Calculated properties

Q: What does HSE give for BrITi in P3m1, trigonal?
A: The computed lowest direct bandgap is 2.69 eV and the computed Eg^SOC is 2.46 eV.

Q: What does r2SCAN+U give for FeO5ScTa in Cmc2_1, orthorhombic?
A: The mean atomic volume is 12.9 Å³ per atom.

Q: What does r2SCAN+rVV10 give for the (130) face of BrCoF in Pmn2_1, orthorhombic (remark: perhaps lowered by a distortion)?
A: The surface energy σ is 0.13 J m-2.

Q: What does r2SCAN+rVV10 give for BiGeMo in I4/mmm, tetragonal?
A: The ΔEf is 0.05 eV/atom.

Task: estimate the r²SCAN result for the (100) surface of Fe13Sn3 in Pm-3m.
Answer: surface energy σ 1.58 J m-2

Task: estimate the r²SCAN result for the (110) face of Cd4Hg3I2Te6 in Cm, monoclinic (remark: may be polar).
Answer: surface energy σ 0.20 J m-2

Task: estimate the r²SCAN result for Co4Na3Sn13 in Pm-3n, cubic.
Answer: ΔEf 0.02 eV/atom

Q: What does r2SCAN+rVV10 give for RhS4V in P-3m1, trigonal?
A: The ΔEf is -0.64 eV/atom.

Task: estimate the r2SCAN+U result for NiCr2ZrO6 in R-3.
Answer: ΔEf -2.52 eV/atom

Task: estimate the r2SCAN+U+rVV10 result for Cl5IrNi in Fddd, orthorhombic (remark: the magnetic order is undecided).
Answer: magnetization M 0.29 μB/atom

Q: What does r2SCAN+rVV10 give for CdHgTe2 in R-3m, rhombohedral?
A: The computed electronic band gap is 0.00 eV.

Q: What does PBEsol+DMFT at 600 K with a fixed double counting, paramagnetic give for Fe8Nb3Zn in R3m, rhombohedral?
A: The DMFT gap in the paramagnetic phase is 0.0 eV, the largest unscreened (instantaneous) local moment along one axis within DMFT is 2.65 μB and the largest screened local moment along one axis from paramagnetic DMFT is 2.33 μB.